Calculated properties

crystal, symmetry, system, method, remark, E_form [eV atom⁻¹], expt.
CdMgSeTe, R3m, -, PET-OMat-S+D3(BJ) (machine-learned potential), -, -0.73, -
La2Ti2O7, C2/m, -, r2SCAN, -, -3.60, -
Ni3Pt2Ag, Cm, -, GAM, doubtful: it includes the strain energy of another functional's geometry, 0.15, -
SbB4P5, R3m, -, PET-MAD-S 1.6 (machine-learned potential), -, -0.24, -
half-Heusler TiNiGe, F-43m, -, HSE06, -, -0.77, -
alpha-PbO, P4/nmm, -, rev-vdW-DF2, -, -1.24, "formation enthalpy = -218.99 kJ/mol (red, 298 K)"
C18H12AuS12, P-1, -, HSE06+D3(BJ), -, 0.06, -
WMoO6, R3m, -, MS2, doubtful: it includes the strain energy of another functional's geometry, -2.06, -
As2Sb2STe5, -, sheet, PBEsol, -, -0.05, -
Mn3Co2Ni7, Pmmm, -, LAK, doubtful: it includes the strain energy of another functional's geometry, -0.07, -
Ni2AuCuIn2, P3m1, -, vdW-DF, doubtful: it includes the strain energy of another functional's geometry, 0.14, -
Rh5Co7, P3m1, -, PBEsol, -, 0.07, -
ScIrFeB2, I-4m2, -, r2SCAN+rVV10, -, -0.61, -
AlBiS, Cmc2_1, -, PBEsol, -, -0.53, -
AgCuIn2, P-6m2, -, r2SCAN, -, 0.09, -
C28H32HgO9, C2, -, r2SCAN+D3(BJ), -, -0.35, -